Relaxed structures from a DFT study of the gas-phase addition Mo((CH3)3CN)2Cl2 + BH3 → MoH(BH2NC(CH3)3)((CH3)3CN)Cl2

They can include metastable forms and fragments. Learned potentials proposed many of the starting structures.

A free molecule (1 B, 8 C, 2 Cl, 21 H, 1 Mo and 2 N atoms, singlet), relaxed in ωB97X-D3(BJ):
35
pbc="F F F"
Mo 0.032 -1.049 1.324
B 0.993 -3.07 0.203
H 1.449 -4.047 -0.304
H 0.69 -3.136 1.402
N 0.737 -1.825 -0.344
C 0.916 -1.273 -1.697
C 1.477 -2.35 -2.629
H 1.61 -1.937 -3.64
H 2.453 -2.711 -2.273
H 0.793 -3.21 -2.696
C 1.889 -0.094 -1.597
H 1.494 0.677 -0.918
H 2.862 -0.426 -1.204
H 2.046 0.362 -2.587
C -0.455 -0.8 -2.196
H -1.171 -1.635 -2.215
H -0.86 -0.022 -1.53
H -0.37 -0.381 -3.21
C -0.77 2.382 2.805
H -1.292 1.738 3.527
H -1.135 3.415 2.92
H 0.306 2.359 3.035
C -1.022 1.891 1.375
C -2.523 1.803 1.069
H -2.978 2.802 1.153
H -2.691 1.422 0.05
H -3.021 1.122 1.774
C -0.295 2.773 0.352
H 0.788 2.782 0.552
H -0.461 2.402 -0.671
H -0.67 3.806 0.412
N -0.497 0.548 1.274
Cl 2.029 -0.66 2.433
Cl -2.091 -2.001 1.182
H -0.263 -1.66 2.871

An intermediate (1 B, 8 C, 2 Cl, 21 H, 1 Mo and 2 N atoms, singlet), relaxed in ωB97X-D3(BJ):
35
pbc="F F F"
Mo -1.122 -1.189 -0.813
C -0.142 2.653 -0.703
H -0.33 3.738 -0.699
H 0.301 2.379 -1.672
H 0.583 2.429 0.093
C -1.462 1.905 -0.484
C -2.459 2.227 -1.607
H -2.042 1.945 -2.585
H -3.399 1.676 -1.456
H -2.68 3.306 -1.613
C -2.068 2.206 0.892
H -1.36 1.967 1.699
H -2.324 3.274 0.957
H -2.983 1.614 1.046
N -1.223 0.477 -0.563
C 1.008 -0.171 1.794
H 1.851 0.265 2.35
H 0.365 -0.716 2.502
H 0.424 0.647 1.356
C 1.532 -1.118 0.712
C 2.373 -0.372 -0.331
H 1.785 0.43 -0.801
H 2.704 -1.065 -1.118
H 3.261 0.073 0.143
C 2.358 -2.233 1.364
H 3.215 -1.785 1.891
H 2.736 -2.937 0.611
H 1.754 -2.796 2.09
N 0.39 -1.718 -0.006
Cl -0.903 -1.238 -3.084
Cl -2.955 -1.945 0.31
B 0.286 -3.229 -0.455
H 0.159 -3.957 0.501
H -0.802 -3.242 -1.089
H 1.171 -3.502 -1.234

The reactants' complex (1 B, 8 C, 2 Cl, 21 H, 1 Mo and 2 N atoms, singlet), relaxed in ωB97X-D3(BJ):
35
pbc="F F F"
Mo -0.71 -1.323 -0.942
C -2.992 2.017 -0.908
H -3.17 3.088 -0.723
H -3.646 1.433 -0.242
H -3.264 1.789 -1.949
C -1.519 1.67 -0.651
C -1.147 1.938 0.812
H -1.773 1.333 1.486
H -0.093 1.687 0.997
H -1.3 3.001 1.053
C -0.603 2.439 -1.612
H -0.852 2.197 -2.655
H -0.725 3.523 -1.461
H 0.45 2.174 -1.439
N -1.345 0.259 -0.925
C 3.089 -2.093 0.163
H 4.038 -1.876 0.678
H 3.285 -2.172 -0.917
H 2.708 -3.062 0.518
C 2.068 -0.981 0.441
C 1.732 -0.911 1.937
H 1.326 -1.873 2.286
H 0.983 -0.129 2.131
H 2.639 -0.681 2.517
C 2.581 0.367 -0.078
H 3.537 0.622 0.407
H 1.859 1.168 0.137
H 2.74 0.324 -1.166
N 0.851 -1.325 -0.262
Cl -0.334 -1.751 -3.196
Cl -2.209 -3.309 -0.885
B -2.119 -2.567 0.875
H -1.369 -1.521 0.779
H -3.191 -2.14 1.191
H -1.53 -3.316 1.601
